SnPbS₂ (Amm2, No. 38), +2% biaxial (001) strain at constant perpendicular cell length | GW (G₀W₀@r2SCAN) (remark: doubtful: the k-points may have missed a band edge, or a crossing of bands) | theoretical Eg: 1.23 eV [experimental value: unstrained SnPbS2 (Pnma): optical gap 1.05 eV]
strontium titanate (SrTiO₃) (P4mm, No. 99) | GGA-PBEsol | formation enthalpy: -3.28 eV/atom [experimental value: SrTiO3 (Pm-3m): formation enthalpy -398.9 kcal/mol]
PtVS₃Se (Pm, No. 6), keeping the SnPtS₃Se lattice | vdW-DF-cx | D(E) averaged from about 0.2 eV below to about 0.2 eV above EF: 0.585 states/eV per atom | spin polarisation in the vicinity of the Fermi level: 73.64 % | highest spin moment of any atom: 1.346 Bohr magnetons
lithium arsenate (Li₃AsO₄) (P4̄3n, No. 218), +3% equibiaxial strain in (001) | PET-OMAD-S (machine-learned potential) | total energy per atom referenced to zero strain: 7.265 meV/atom | direction-averaged in-plane stress σip (positive for tension): 3.559 GPa
Zn2HfSnO6 (R3) | DD-r2SCANH | theoretical Eg: 5.01 eV
Mo₇Mn (P4/mmm, No. 123) | LDA | D(E) averaged from about 0.2 eV below to about 0.2 eV above EF: 0.907 states/eV per atom | spin polarisation in the vicinity of the Fermi level: 27.26 % | highest spin moment of any atom: 1.382 Bohr magnetons
LaCu2BiO2S2 (Cmm2) | HSE06 | onset energy of strong light absorption (abs. coeff. 10/μm): 2.986 eV | reflectance at 589 nm: 24.12 % | 589 nm refractive index: 2.930 | extinction coefficient k at 589 nm: 0.000 | 193 nm refractive index: 2.774 | extinction coefficient k at 193 nm: 1.299
Sn₃V₂Se₁₀ (P3̄m1, No. 164), at p = 4 GPa | r2SCAN+D3(BJ) | ΔV/V0: -8.701 %